DFT results

| Crystal | Symmetry | Theory | Lowest optical phonon at the zone centre (negative if imaginary) [cm⁻¹] |
|---|---|---|---|
| cadmium cobalt platinum nitride Cd₂CoPtN | P4/mmm, no. 123 | HSEsol | -45.76 |
| intermetallic FeCoPd₄Pt₁₀ | C2/m, no. 12 | EAM (force field) | 50.74 |
| Hf2GaAl3 | R-3m | PBEsol | 103.6 |
| SbAlPAs | Pmm2 | MACE-MPA-0 (machine-learned potential) | -43.89 |
| intermetallic CuPtNiGa | P4/nmm, no. 129 | PBEsol | 85.19 |
| intermetallic La₂Zn₅Sn₃ | P4̄m2, no. 115 | PET-OMat-S (machine-learned potential) | -28.74 |
| intermetallic Pt₂Cu₃ | I4/mmm, no. 139 | r2SCAN | 76.32 |
| tantalum palladium antimonide Ta₂PdSb₃ | P4̄m2, no. 115 | PBEsol | 76.29 |